First-principles data

## Sc<sub>8</sub>PtAu<sub>2</sub> (C2/m)
DFT (r2SCAN) results
resistivity times mean free path along worst axis: 155 ×10⁻¹⁶ Ω m²

## Rh<sub>2</sub>Pt<sub>8</sub>Sn (C2/m)
DFT (r2SCAN) results
states at the Fermi level: 1.05 per eV per atom